DFT results

the reaction Rh(acac)(cod)* → Rh(acac)* + cod* on Rh(211) precovered with 11.2 H per nm², 1.78 nm² cell, acac: acetylacetonate, cod: 1,5-cyclooctadiene by harmonic transition-state theory on r2SCAN+rVV10//rev-vdW-DF2 (remark: the same calculation in rev-vdW-DF2 missed its lab check on clean surfaces' barriers; a lower path may have been missed; only an estimate, as no saddle converged; the slab's lower magnetic state isn't used; may be too fast, as any rise to the separated fragments isn't counted) → lg(k_fwd/s⁻¹) at 200 °C 3.4, lg(k_fwd/s⁻¹) at 300 °C 5.1, lg(k_fwd/s⁻¹) at 400 °C 6.3, log10 of the reactive sticking coefficient at 300 °C, neglecting site blocking by the layer 0.0
Co(0001) with a terrace F coverage of 4.8 nm⁻², etch step *CoF + *F → CoF2(g) (the Co is an adatom, and takes F from the terrace), 0.84 nm² slab cell by transition-state theory on rev-vdW-DF2//r2SCAN+rVV10 (remark: not checked against measurements; the products lie above the transition state) → common logarithm of k in s⁻¹ from the starting state of the path, 25 °C 8.6, common logarithm of k in s⁻¹ from the starting state of the path, 250 °C 10.6, common logarithm of k in s⁻¹ from the starting state of the path, 600 °C 11.7
SiCl4 on bare beta-Si3N4(10-10), molecularly adsorbed at 0.76 per nm² by r2SCAN+rVV10 (remark: at best metastable, as a reacted form is lower in r2SCAN+rVV10) → surface deformation energy 0.25 eV, deformation energy of the adsorbate 0.19 eV, interaction energy between the deformed adsorbate and the deformed surface -1.24 eV, Ec^nl contribution to E_ads -0.35 eV, adsorption ΔZPE 0.02 eV, highest-frequency harmonic mode of the adsorbate 671 cm-1
clean Si(100)-p(2×2) with buckled dimers, N atom (bonded to 2 C and Si, and to Si of the surface) of intact adsorbed SiH3(NEt2), θ = 0.85 nm⁻² by r2SCAN ΔSCF on r2SCAN+rVV10 geometries (remark: not checked against measurements; at best metastable, as a reacted form is lower) → core-level N 1s binding-energy shift (relative to N bonded to 2 C and Si in gaseous SiH3(NEt2)) 0.95 eV, initial-state part of the N 1s shift (relative to N bonded to 2 C and Si in gaseous SiH3(NEt2)) 3.24 eV, final-state (screening) part of the N 1s shift (relative to N bonded to 2 C and Si in gaseous SiH3(NEt2)) -2.29 eV
uncoated TiN(100) substrate, ordered monolayer of the alkyne C14H26 (R-C≡CH → RCC* + ½ H2, R = dodecyl), 3.74 × 10¹⁴ molecules/cm², 1 per cell by optB88-vdW on rev-vdW-DF2 geometries (remark: not checked against measurements; noisy by about 0.05 eV) → work function Φ of the uncoated substrate 3.20 eV
hydroxylated m-HfO2(-111) slab with 2.3 singly coordinated and 2.3 bridge-bonded OH groups per nm² of surface, surface Hf atom (bonded to 6 O, and to O of the adsorbate; 1.9 Å below the adsorbate-free surface's top heavy atom; one of 2 alike) beside the adsorbed product of the step Mo(CO)6 → Mo(CO)5* + CO, θ = 0.76 nm⁻² by HSE06 ΔSCF on r2SCAN+rVV10 geometries (remark: its lab check passed, but had no case like this; the product may have lower forms; less sure for a transition metal in a compound) → Hf 4f7/2 relative binding energy (substrate line set to zero) 0.20 eV
In-Ga-Zn oxide (amorphous, 5:1:3 metal atomic ratio), H atom (neighbours Ga at 1.66 Å (which has 4 O), In at 2.39 Å (3 O), In at 2.44 Å (5 O); nearest O at 2.61 and 2.71 Å) at an O vacancy holding two H (charge 0; as two H on metals; the missing O was bonded to 3 In and 1 Ga; nearest metals Ga at 1.9 Å, In at 2.3 Å, In at 2.3 Å, In at 2.4 Å and In at 3.5 Å) by DFT (r2SCAN) (remark: such values missed their lab check, which had only other elements; a learned potential made the glass) → ²H quadrupole coupling C_Q (eQV_zz/h) 0.057 MHz, quadrupolar asymmetry parameter ηQ 0.09
Cu(111) with an adatom, reaction Cu* + 2 HCl(g) + 2 PMe3(g) → CuCl2(PMe3)2(g) + H2(g) at the added Cu atom (originally bonded to 3 Cu), 1.37 nm² slab cell by rev-vdW-DF2//r2SCAN+rVV10 (remark: not checked against measurements) → overall reaction energy per removed atom -2.14 eV